Calculated properties

| Formula | Symmetry | System | Method | Remark | Result |
|---|---|---|---|---|---|
| Ca-substituted perovskite SrTiO3 (4 Ca on Sr sites per 8 formula units) | - | single quasirandom supercell optimized at zero stress, Pmm2, pseudocubic axes ordered a ≤ b ≤ c | PBEsol | not checked against measurements; the perovskite cell's tilts and polarity may come from its cation order; omits the quantum motion that keeps real SrTiO3 non-polar; includes local shifts around the defects | mean polar off-centring of titanium along the a axis 0.000 angstrom; average polar displacement of Ti along b 0.000 angstrom; mean polar off-centring of titanium along the c axis 0.169 angstrom |
| aqueous cleavage of the Si-O bond of Si(OH)2-O in the ring Si(OH)2O(SiH2O)4 (a cluster model of SiO2) by HF | - | 3 added explicit waters, c(etchant) = 1 mol/L, along the associative path | r2SCAN-D4/SMD//B3LYP-D4 | this method missed its lab check; the change with temperature is unreliable | base-10 logarithm of the per-bond Eyring rate in s⁻¹ at 80 °C and an etchant concentration of 1 mol L⁻¹ 5.0 |
| amorphous InGaZnO4 of low density (5.24 g/cm³) | - | Ga atom (bonded to 4 O; 3.10 Å from the defect) at an O vacancy (charge +2; the missing O was bonded to 2 Ga and 1 Zn; nearest metals Zn at 2.8 Å, Ga at 3.0 Å, Ga at 3.1 Å, Ga at 3.1 Å and Zn at 3.1 Å) | r2SCAN | such values missed their lab check; a learned potential made the glass; includes a lasting rearrangement of the glass; the sign means little, as η is near 1 | ⁷¹Ga quadrupole coupling C_Q (eQV_zz/h) 14.1 MHz; η (EFG) 0.95 |
| SiF3_ads → SiF2_ads + F_ads on silicon-terminated TiSi2(111) with the C54 structure | - | - | harmonic transition-state theory on optB88-vdW//rev-vdW-DF2 | the same calculation in rev-vdW-DF2 missed its lab check on barriers | log10 of the rate constant of the forward reaction in s⁻¹ at 200 °C 7.6; log10 of the rate constant of the forward reaction in s⁻¹ at 300 °C 8.5; log10 of the rate constant of the forward reaction in s⁻¹ at 400 °C 9.1; log10 of the site-normalized backward rate constant in s⁻¹ at unit coverages, 300 °C 12.5 |
| β-Si3N4 | P63/m | P on Si's site | r2SCAN with HSE06 band edges | the host's gap may be too narrow; this method missed its lab check | ε(+1/-1) − E_v 4.05 eV; E_c − ε(+1/-1) 1.71 eV |
| gaseous TaF(NH2)⁺ | - | cation of: amidofluorotantalum | ωB97M-V//ωB97X-D3(BJ) | a ground state's spin is unsure | ground-state 2S + 1 value 3 |
| alpha-alumina | - | vacancy–carbon defect pair (v_O–C_Al), charge 0, spin 1/2, about C1 symmetry, nucleus: C with 2 O at 1.47 Å and 1 Al at 2.23 Å, part of the defect and with the most spin | DD-PBE0 on HSE06 geometries | this charge is never the stable one | isotropic ¹³C hyperfine coupling constant 256 MHz; b(¹³C) (where A∥ = a + 2b) 84.3 MHz; net spin within the atom's Voronoi cell 0.764 electrons |
| Si2H6* + Cl* → SiH3SiH2* + HCl* step on the (111) surface of Cu | - | - | harmonic transition-state theory on optB88-vdW//rev-vdW-DF2 | the same calculation in rev-vdW-DF2 missed its lab check on barriers | log10 of the site-normalized backward rate constant in s⁻¹ at unit coverages, 300 °C 10.5 |
| the aqueous equilibrium [Ca(H2O)8]²⁺ + C3H2O4²⁻ ⇌ [Ca(C3H2O4)(H2O)7] + H2O | - | ligand, in any protonation state: malonate | ωB97M-V/SMD//B3LYP-D4 with 12 explicit outer waters | this method missed its lab check; the method's mean absolute error on like measurements is 1.8 log units | base-10 logarithm of the binding constant K at 25 °C 3.4; standard Gibbs energy of reaction (Δ_rG°) at 25 °C -19.5 kJ/mol |
| amorphous GaZnO_x (Ga/Zn = 1/5) | - | Zn atom (neighbours O at 1.86, 1.91 and 1.91 Å; nearest metal Zn at 2.80 Å; 2.41 Å from the defect) at an O vacancy (charge +2; the missing O was bonded to 4 Zn; nearest metals Zn at 1.9 Å, Zn at 2.4 Å, Zn at 2.7 Å, Zn at 2.8 Å and Ga at 3.1 Å) | r2SCAN | not checked against measurements; a learned potential made the glass; includes a lasting rearrangement of the glass; without the cell's charged background, about 0.2 eV higher per unit of positive charge; with the core hole its sign may differ | initial-state Zn 1s core-level binding energy shift relative to the Zn average in the defect-free film 1.06 eV; Zn 1s binding energy shift without final-state effects, relative to the same atom in the absence of the defect 1.19 eV |
| isolated neutral He–Hf diatomic system | - | lowest electronic state found, relative to the separated-atom limit | scalar-relativistic ωB97M-V | not checked against measurements; lacks spin-orbit coupling, which matters here | interatomic potential at 1.2 Å 9.185 eV; interatomic potential at 1.3 Å 5.901 eV; interatomic potential at 1.4 Å 3.791 eV; interatomic potential at 1.5 Å 2.456 eV; interatomic potential at 1.6 Å 1.626 eV; interatomic potential at 1.8 Å 0.808 eV |
| bond-breaking step CHCHC* → CCHC* + H* on oxygen-precovered rhodium (111), 7.9 O nm⁻² | - | 1.01 nm² of surface per periodic cell | rev-vdW-DF2 | this method missed its lab check on clean surfaces' barriers; the layer rearranges into a higher form than its reference, and a lower one may exist; the search may have missed a lower arrangement of the layer | forward barrier E_a,fwd, referenced to the adsorbed reactant 1.02 eV; activation barrier for the back reaction starting from separately adsorbed products 0.39 eV; ΔE_TS relative to the clean surface (gas-phase reference for both) 1.94 eV |